DFT results

| Formula | Symmetry | System | Theory | Remark | Result |
|---|---|---|---|---|---|
| α-quartz germanium dioxide | P3_121 | boron dopant on an oxygen site | DD-RSH-CAM | - | shortest B–Ge bond length, q = -3 1.88 Å; magnitude of the B displacement from its lattice site for defect charge -3 0.36 Å |
| α-GeTe | R3m | interstitial B | DFT-HSE06 | this charge state isn't settled | shortest B–Ge bond length, q = +3 2.06 Å; shortest B–Te bond length, q = 0 2.12 Å; shortest B–Ge bond length, q = -2 2.10 Å; shortest B–Ge bond length, q = -3 2.07 Å |